First-principles data

| Compound | Space group | Functional | Density [g/cm³] | Mean distance to the nearest neighbour [Å] | Lattice constant a [Å] | Lattice constant b [Å] | Lattice constant c [Å] | Β of the conventional cell [°] |
|---|---|---|---|---|---|---|---|---|
| YGaSi2O7 | C2 | r2SCAN meta-GGA | 4.339 | 1.706 | 6.582 | 8.386 | 4.605 | 100.3 |